{"formula": "α-cristobalite SiO2(101) with 4.9 single silanols per nm²", "case": "reaction O-Nb(OEt)4* + H2O → O-Nb(OH)(OEt)3* + EtOH (co-reactant's ligand exchange; following O-H* + Nb(OEt)5 → O-Nb(OEt)4* + EtOH; the grafted Nb is bonded to one O and one OH of the surface), 1.63 nm² cell", "xc": "transition-state theory on rev-vdW-DF2//r2SCAN+rVV10", "remark": "r2SCAN+rVV10 missed its lab check on barriers; the products lie above the transition state", "log10 of the rate constant of crossing the barrier in s⁻¹ (from the adsorbed state, 100 °C)": 9.8, "log10 of the rate constant of crossing the barrier in s⁻¹ (from the adsorbed state, 200 °C)": 10.4, "log10 of the rate constant of crossing the barrier in s⁻¹ (from the adsorbed state, 300 °C)": 10.7, "log10 of the rate constant of crossing the barrier in s⁻¹ (from the adsorbed state, 400 °C)": 11.0}